Computed values

DFT (r2SCAN) predicts that Ca₃CdO₄ (calcium cadmium oxide) (Pm-3m) has a volumetric mass density of 4.55 g/cm^3, a ΔE vs. competing phases of 2 meV atom⁻¹ and a cohesive energy of the solid of 5.07 eV/atom.

DFT (r2SCAN) gives G-phase Pd₁₆Zr₆Si₇ a volumetric mass density of 8.97 g/cm^3, a ΔE vs. competing phases of 99 meV atom⁻¹, a cohesive energy of the solid of 5.35 eV/atom and a density of states at the Fermi level of 0.47 per eV per atom.

r²SCAN+rVV10 gives Rb₂Pt₂In intermetallic (Immm) a volumetric mass density of 8.08 g/cm^3, a ΔE vs. competing phases of 64 meV atom⁻¹, a cohesive energy of the solid of 3.56 eV/atom and a density of states at the Fermi level of 0.29 per eV per atom.

DFT (r2SCAN) predicts that Ti₃Mo₂N₅ (titanium molybdenum nitride) (P6₃/mmc) has a volumetric mass density of 6.93 g/cm^3, a cohesive energy of the solid of 6.21 eV/atom and a density of states at the Fermi level of 0.496 per eV per atom.

r²SCAN+rVV10 predicts that InNbF₈ (indium niobium fluoride) (P1) has a volumetric mass density of 4.07 g/cm^3, a ΔE vs. competing phases of 36 meV atom⁻¹ and a cohesive energy of the solid of 4.74 eV/atom.

r²SCAN+rVV10 predicts that Al₂BeSbAsTe (P3m1) has a volumetric mass density of 4.32 g/cm^3, a ΔE vs. competing phases of 56 meV atom⁻¹ and a cohesive energy of the solid of 3.67 eV/atom.

DFT (PBEsol) predicts that CrSi (P4/nmm) has a volumetric mass density of 5.78 g/cm^3, a ΔE vs. competing phases of 82 meV atom⁻¹ and a density of states at the Fermi level of 0.37 per eV per atom. In experiments on CrSi (cubic, P213), the density is 5.43 g/cm³ (theoretical density).

r²SCAN+rVV10 gives CuBe₂InTe₄ (copper beryllium indium telluride) (I-4) a volumetric mass density of 5.68 g/cm^3, a ΔE vs. competing phases of 17 meV atom⁻¹ and a cohesive energy of the solid of 3.45 eV/atom.

DFT (r2SCAN) gives Hf5Zr3As2N8Te2 (P3m1) a volumetric mass density of 8.79 g/cm^3, a ΔE vs. competing phases of 24 meV atom⁻¹, a cohesive energy of the solid of 6.47 eV/atom and a density of states at the Fermi level of 0.15 per eV per atom.

r²SCAN+rVV10 gives Be3Si3B2As8 (P-4) a volumetric mass density of 4.36 g/cm^3, a ΔE vs. competing phases of 71 meV atom⁻¹ and a cohesive energy of the solid of 4.13 eV/atom.

r²SCAN+rVV10 predicts that CsAlTa₄Te₄ (cesium aluminum tantalum telluride) (Immm) has a volumetric mass density of 7.98 g/cm^3, a ΔE vs. competing phases of -67 meV atom⁻¹, a cohesive energy of the solid of 5.41 eV/atom and a density of states at the Fermi level of 0.09 per eV per atom.

r²SCAN+rVV10 gives GaIn₂LiAs₂Te₂ (P-4m2) a volumetric mass density of 5.17 g/cm^3, a ΔE vs. competing phases of 33 meV atom⁻¹ and a cohesive energy of the solid of 3.18 eV/atom.